formula	system	theory	remark	E_seg relative to a substitutional site in bulk Al3Sc (negative if bound) [eV]
Σ5 (210)[001] symmetric tilt CSL boundary in L1₂ Al3Sc with Al substituted by P	one Al atom replaced by solute per 1.12 nm² of GB, 2.9 Å from the boundary plane	r2SCAN	not checked against measurements	-0.13